## cubic NiAl intermetallic (Pm-3m, cubic), in shear on (001) along [100], other stresses relaxed
r2SCAN results
remark: past the first instability in r2SCAN
ΔV/V0 at shear strain γ = 19.2%: 3.1 %
ΔV/V0 at shear strain γ = 21%: 3.7 %
ΔV/V0 at shear strain γ = 22.3%: 4.1 %
ΔV/V0 at shear strain γ = 24.5%: 4.9 %
ΔV/V0 at shear strain γ = 28%: 5.9 %